Simulation summary

Crystal	Space group	Case	Method	Remark	Result
Y2HfNbSi2	P-4m2	on the lattice of Y2TaNbSi2	HSE	-	theoretical band gap 0.00 eV
CdHfN2	R-3m	-0.8% biaxial strain in the (0001) plane	SCAN+rVV10	-	energy relative to the unstrained cell 2.493 meV/atom; mean in-plane stress, positive in tension -3.793 GPa
Al6N5P	P31m	-	MVS	-	theoretical smallest direct gap 4.246 eV
Au4BiSb3Sr4	P-43m	-	GGA-PBEsol	-	volume 28.1 Å³ per atom
CuNaS	P6_3/mmc	-	vdW-DF-cx	-	formation energy -0.79 eV per atom
GaNaSn	P6_3/mmc	-	GGA-PBEsol	without LO-TO splitting	highest zone-center phonon frequency 235 cm⁻¹
MgPb2Se4Sn	C2/m	under 2 GPa pressure	r²SCAN	without LO-TO splitting	highest zone-center phonon frequency 206 cm⁻¹
CoNiZn2	P4/mmm	-	GGA-PBEsol	-	bulk modulus 166 GPa
AlNbZn2	P4/mmm	-	MS2	doubtful: it includes the strain energy of another functional's geometry	formation energy -0.32 eV per atom
GeO8Si2Sn	Immm	-	GGA-PBEsol	-	hole mass (harmonic mean over directions) 1.315 m_e; shear modulus (Hill average) 139.9 GPa; Young's modulus (Hill average) 353.1 GPa; Poisson's ratio (Hill average) 0.262; longitudinal speed of sound in a polycrystal 8.811 km/s
CuInTe2	I-42d	-	CHGNet 0.3.0 (machine-learned potential)	without LO-TO splitting	highest zone-center phonon frequency 144 cm⁻¹
GePRu2Sc	I4mm	-	PET-MAD-S 1.6 (machine-learned potential)	without LO-TO splitting	highest zone-center phonon frequency 412 cm⁻¹